DFT results

Q: What does r²SCAN give for cotunnite-type barium hydride?
A: The single-crystal elastic constant C11 is 47.4 GPa, the single-crystal elastic constant C12 is 17.2 GPa, the single-crystal elastic constant C13 is 16.8 GPa, the single-crystal elastic constant C22 is 58.8 GPa, the single-crystal elastic constant C23 is 25.2 GPa and the single-crystal elastic constant C33 is 58.5 GPa.